Calculated properties

* trigonal TiWAlC (P-3m1): PET-MAD-S 1.6 (machine-learned potential) incompressibility 156 GPa
* rhombohedral BaMgAg₂ (R-3m): HSE06 hybrid DFT incompressibility 31 GPa
* orthorhombic Mo₂PtNi (Pmmm): DFT (PBEsol) incompressibility 281 GPa
* Zr8SiGe3 (P422): MACE-MPA-0 (machine-learned potential) incompressibility 116 GPa
* rhombohedral Mg₂Cu₃P (R-3m): DFT (PBEsol) incompressibility 105 GPa
* rhombohedral ZnCN₂ (R-3m): DFT (PBEsol) incompressibility 124 GPa
* La2PtZn (Amm2): DFT (PBEsol) incompressibility 61 GPa
* orthorhombic BeCd₂Zn₂Se₅ (Imm2): DFT (PBEsol) incompressibility 62 GPa
* hexagonal Cd₂Al (P-62m): DFT (PBEsol) incompressibility 58 GPa
* orthorhombic Pb₃SnSe₄ (Cmmm): DFT (PBEsol) incompressibility 54 GPa
* monoclinic Sr₂KTl₃O₄ (Cm): rVV10 incompressibility 37 GPa
* trigonal BaMg₅P₄ (P-3m1): DFT (PBEsol) incompressibility 59 GPa